Computed values

Rb₂CdF₂Cl₂ (100) surface [I4/mmm, tetragonal], 11.4 Å film
functional: DFT-PBEsol
ionization potential: 6.01 eV

Mo₂CrMn₃ [R3̄m, rhombohedral], neutral antisite molybdenum on the manganese sublattice (Mo_Mn), 24-atom cell
functional: DFT-r2SCAN
density of states within about 0.4 eV of the Fermi level: 1.215 states/eV per atom